Computed values

* ordered HgTe$_{0.375}$Se$_{0.625}$ in Cm: r2SCAN+rVV10 (remark: without LO-TO splitting) highest optical phonon frequency at Γ 239 1/cm
* Y$_{12}$TlSn$_3$ in P4/mmm: SevenNet-0 (machine-learned potential) (remark: without LO-TO splitting) highest optical phonon frequency at Γ 127 1/cm
* Sc$_6$Bi$_2$SbS$_3$ in C2/m: PET-OMat-S (machine-learned potential) (remark: without LO-TO splitting) highest optical phonon frequency at Γ 285 1/cm
* ordered RbZn$_{0.5}$Hg$_{0.5}$F$_3$ in Fm-3m: DFT (PBEsol) (remark: without LO-TO splitting) highest optical phonon frequency at Γ 480 1/cm